CoF4Ge (space group C2/c, #15)
functional: PBE0
largest spin moment on one atom: 2.709 μB

strontium iridium indium oxide (Sr2IrInO6) (space group C2/m, #12), +0.75% isotropic strain within the (001) plane
functional: hybrid DFT (HSE06)
largest spin moment on one atom: 1.263 μB

Br6GeMn2 (space group P-31m, #162), P-31m configuration, 67% heteroatomic pairs
functional: PBEsol+SOC
largest spin moment on one atom: 4.397 μB
largest orbital moment on one atom, in size: 0.012 μB

americium tribromide (space group P6_3/m, #176)
functional: PBEsol+SOC
largest spin moment on one atom: 5.722 μB
largest orbital moment on one atom, in size: 1.623 μB